Calculations on atomic Cl adsorbed on a free monolayer of h-BN (0.74/nm² coverage) with RPBE-D3//r2SCAN+rVV10 (remark: not checked against measurements) yield an adsorption energy, negative when adsorption is favourable of -0.62 eV and an adsorption energy relative to ½ Cl$_{2}$ of 0.68 eV. Calculations on Ta substituting for Sc (Ta$_{\mathrm{Sc}}$) in L12 Al$_{3}$Sc with DFT (PBEsol) (remark: not checked against measurements) yield an Ω$_{rel}$ of -6.8 Å3, a biaxial strain coefficient of the formation energy, (001) plane, tensile strain positive of 61 meV/% and a strain derivative of the defect formation energy under uniaxial tension along [100] of 25 meV/%. Calculations on substitutional Al_Hf in the TaN(001)-electrode/a-HfO$_{2}$/TaN(001)-electrode stack (N = 8.0×10¹³ cm⁻², 2.4 Å from the electrode's outermost plane at interface 1, site with 1 N and 6 O bonds) with DFT (PBEsol) (remark: one site in one model; includes another atom's leaving its site; includes a wider rearrangement of the stack; not checked against measurements) yield a ΔH$_{f}$ at the electrode Fermi level vs. fcc Al and hcp Hf of 1.11 eV. With DFT (r2SCAN), we obtain for the Y adatom on Al-terminated D019 Al3Y(10-11) (ideal bulk truncation, energetically most favorable termination) (remark: not checked against measurements; its lowest form is Y on Al's site plus Al adatom; a lower path may exist; uses lower magnetic states in which it wasn't relaxed; this ideal face wouldn't be stable in equilibrium) a Vineyard attempt frequency across [010] of 11 THz and a magnitude of the imaginary mode frequency at the saddle point for the hop across [010] of 1.0 THz. Calculations on gaseous [GaF]2 with PBE0-D3(BJ) yield a distance from the central Ga to the ligand F atom of 2.018 Å, an IAO partial charge of the central Ga atom of 0.55 e, a QTAIM charge on the central Ga of 0.81 e and a central atom–central atom distance of 3.177 Å. Calculations on gaseous SiCl(NMe2)2 (name: chlorobis(dimethylamido)silicon) with ωB97M-V without VV10//ωB97X-D3(BJ) (remark: not checked against measurements) yield a mean static electronic polarizability volume α′ of 17.0 Å3. With r2SCAN+rVV10, we obtain for tetragonal (P42/nmc) HfO2 with Mg on 9.38% of the cation sites and compensating vacancies on 4.69% of the O sites (stress-free, one quasi-random Hf29Mg3O61 cell) (remark: the tetragonal cell is distorted, and is tetragonal only on average; nearer to cubic than to tetragonal) an effective number of nearest neighbors of Mg of 5.3, a mean Mg bond length of 2.115 Å, an effective number of nearest neighbors of Hf of 6.7, a mean Hf bond length of 2.130 Å, an effective number of nearest neighbors of O of 3.5 and a mean O bond length of 2.132 Å. Calculations on SiGe (F-43m) with Tl on 1.56% of the Ge sites (3.7×10²⁰ cm⁻³) (ordered alloy, periodic array of neutral dopants, at the undoped r2SCAN lattice, no spin-orbit coupling) with TASK on r2SCAN geometries (remark: not checked against measurements) yield a depth of E$_{F}$ below the valence-band edge for rigid undoped-host bands with the same hole count of 0.213 eV and an electronic density of states at E$_{F}$ from the undoped band structure, held rigid with the same number of valence band holes of 2.7e+21 per eV per cm³. Calculations on a free pair of neutral carbon and selenium atoms (lowest-energy electronic solution found, classical scattering integral over the repulsive part of the pair potential, energy as E$_{CM}$) with scalar-relativistic r2SCAN (remark: not checked against measurements) yield a transport cross-section σ$_{tr}$ at E = 100 eV of 2.36 Å², a transport cross-section σ$_{tr}$ at E = 300 eV of 1.31 Å², a transport cross-section σ$_{tr}$ at E = 1000 eV of 0.593 Å² and a transport cross-section σ$_{tr}$ at E = 3000 eV of 0.250 Å². With rev-vdW-DF2, we obtain for Ru(0001) slab with an AlCl adsorbate layer (in-plane cell area 1.02 nm²) (remark: not checked against measurements; at best metastable in rev-vdW-DF2; lies above a mixture of thinner and denser layers in rev-vdW-DF2) an adsorption energy per adsorbate averaged over the adlayer, 10.8 per square nanometre, negative if bound of -2.98 eV. With DFT (r2SCAN), we obtain for a two-dimensional SnTe monolayer with the SnS-type lattice (ε$_{xx}$ = ε$_{yy}$ = -4%, geometry optimized from a polar structure) (remark: not checked against measurements) an absolute VBM position (referenced to the vacuum above) of -3.604 eV and a CBM vs. vacuum (top surface) of -3.301 eV. Calculations on an interstitial Fe atom (Fe$_{\mathrm{i}}$) in alpha-Al$_{2}$O$_{3}$ [R$\bar{3}$c, #167] (charge state +1, total spin 3/2, approximate point group Ci (-1)) with r2SCAN on HSE06 geometries yield a total spin population on the Al atoms of -0.03 electrons, a total spin population on the Fe atoms of 2.75 electrons and a total spin population on the O atoms of 0.28 electrons. With r2SCAN on r2SCAN+rVV10 geometries, we obtain for an N atom (bonded to 2 C and Hf, and to In of the surface) of intact adsorbed Hf(NMe2)4 on bare amorphous InGaZnO4 (coverage 0.86 per nm²) (remark: one small patch, and a learned potential made the glass; partly dissociated, with a bond stretched by over 18%) a N Bader charge (ground state) of -1.27 e, a N Bader charge (core-hole state, incl. hole charge) of -1.20 e and a Bader electron gain ΔN of the adsorbate in response to core ionization (overestimates the transferred charge) of 0.28. With rev-vdW-DF2//r2SCAN+rVV10, we obtain for the reaction O-GaMe2* + NH3 → O-GaMe(NH2)* + CH4 (co-reactant's ligand exchange; following O-H* + GaMe3 → O-GaMe2* + CH4; the grafted Ga is bonded to one O and one OH of the surface) on hydroxylated (101) surface of α-cristobalite SiO$_{2}$, 4.9 OH nm⁻², all single silanols (A = 1.63 nm² per surface cell) (remark: not checked against measurements) an E$_{ads}$ before reaction (negative = bound) of -0.95 eV, a reaction energy after desorption of the gaseous product, relative to the separated reactants of -0.38 eV, a ΔE$_{rxn}$ from the separated reactants to the separated products, at the most favourable site found of -0.76 eV, an E$_{rxn}$ with the gaseous product still adsorbed, relative to the separated reactants of -0.49 eV and a ΔE$_{des}$ of the gaseous product of 0.11 eV. With DFT (r2SCAN), we obtain for an O atom (bonded to 4 In; 2.74 Å from the defect) at an O vacancy (charge 0; the missing O was bonded to 4 In; nearest metals In at 1.6 Å, In at 2.0 Å, In at 2.2 Å, In at 2.6 Å and Ga at 3.7 Å) in amorphous mixed oxide of indium, gallium and zinc in the atomic proportions 4:1:1 (remark: not checked against measurements; a learned potential made the glass; it may ionize in a larger cell; with the core hole its sign may differ) an initial-state O 1s binding energy relative to the average for oxygen in the defect-free film of -0.24 eV and a defect-induced initial-state shift in the O 1s binding energy of the same atom of 0.18 eV. With HSE06-D3(BJ)//r2SCAN+rVV10, we obtain for the etch step (*Si)SiBr3 + H2O(g) → *SiH + SiBr3(OH)(g) (H2O breaking the last Si-Si back bond) on Si(111):H (1 H per top Si) (simulation cell of 1.15 nm²) (remark: r2SCAN+rVV10 missed its lab check on barriers) an intrinsic activation barrier (referenced to the adsorbed reactants) of 1.94 eV, a saddle-point energy relative to the separated-reactant asymptote of 1.75 eV, a reverse barrier height measured from the adsorbed product state of 2.35 eV and an overall activation energy (maximum energy rise from any state to any later state, desorption included) of 1.94 eV. Calculations on gaseous Se2⁻ (doublet, anion of: diselenium) with ωB97X-D3(BJ) yield a ZPE of 0.022 eV and a harmonic wave number ν̃_harm of 357 cm⁻¹. With rev-vdW-DF2, we obtain for the reaction C2H2* → 2 CH* on N-terminated ε-TaN(10-11) (remark: not checked against measurements) a reaction energy with each species adsorbed separately of -0.39 eV. With rev-vdW-DF2, we obtain for the elementary step W(CH$_{3}$)F$_{5}$* + H* → WF$_{5}$* + CH$_{4}$* on W(110) (remark: this method missed its lab check; only an estimate, as no saddle converged) an activation energy relative to the separately adsorbed reactants of 0.06 eV. Calculations on interstitial Rh in Rh2Si [Pnma] (in an open site, not as a dumbbell, lowest such form found) with PBEsol + dilute-defect thermodynamics (remark: not checked against measurements) yield an E$_{f}$^eff (300 °C, stoichiometric) of 4.32 eV, an Arrhenius formation energy at 300 °C in Rh-rich material (0.2 at.% excess Rh) of 3.81 eV and an Arrhenius formation energy at 300 °C in Si-rich material (0.2 at.% excess Si) of 5.19 eV. Calculations on a substitutional erbium impurity at the indium site in Al₇InN₈ [Cm] (chemically ordered alloy) with hybrid DFT (HSE06) (remark: the host's gap may be too narrow; 4f levels left out) yield a (+/0) donor level above the valence band of 0.24 eV and a (+/0) donor level below the conduction band of 4.31 eV. With DFT (r2SCAN), we obtain for H_i defect in amorphous In-Ga-Zn oxide, cation ratio In:Ga:Zn = 2:1:2 (remark: a learned potential made the glass; the activation energy is too high, to judge by measurements) a σ(E$_{m}$) for long-range migration from the deepest site, over samples, q = +1 of 0.18 eV. With DFT (PBEsol), we obtain for the band of the bend of OH bonded to three Zn (the higher in wavenumber of 2 such; one mode per cell) at the reacting site after the step O-H* + MoO2Cl2 → O-MoO2Cl* + HCl on hydroxylated w-ZnO(0001) with a bridging OH density of 5.6 nm⁻² (in-plane cell area of 1.1 nm²) (remark: not checked against measurements; the slab has an unscreened polarization field; the product may have lower forms; rough, from few k-points) an IR band intensity per simulation cell (sum over both field directions parallel to the surface) of 43 km/mol. Calculations on the conversion of MoCl$_{4}$(g) + 6 SiH$_{2}$I$_{2}$(g) into MoSi$_{2}$(s) + SiCl$_{4}$(g) + 3 SiI$_{4}$(g) + 6 H$_{2}$(g) with RPBE//rev-vdW-DF2 (remark: this method missed its lab check, putting depositions too far uphill) yield an electronic contribution to the reaction energy of -3.06 eV, a Gibbs free energy of reaction at 200 °C and 1 bar partial pressure of each gas of -3.86 eV, a Gibbs free energy of reaction at 300 °C and 1 bar partial pressure of each gas of -3.99 eV and a Gibbs free energy of reaction at 400 °C and 1 bar partial pressure of each gas of -4.14 eV.